Ni2H [P-3m1, No. 164], neutral interstitial carbon (C_i), 27-atom simulation cell, Ni-rich chemical potentials by DFT (LDA) (remark: doubtful: it includes the strain energy of another functional's geometry) -> energy of formation -0.2 eV
Zn4WHf [F-43m, No. 216], neutral zinc on the tungsten site (Zn_W), 24-atom cell, chemical potentials of the pure elements by DFT-r2SCAN -> energy of formation -0.4 eV
Al3AsSb2 [I-4m2, No. 119], neutral arsenic vacancy (V_As), 54-atom cell, chemical potentials of the pure elements by DFT-r2SCAN (remark: doubtful) -> energy of formation 4.2 eV
Sn3Ge3STe5 [P1], neutral S interstitial, 24-atom cell, from the pure elements by SevenNet-l3i5 (machine-learned potential) (remark: doubtful) -> energy of formation 0.9 eV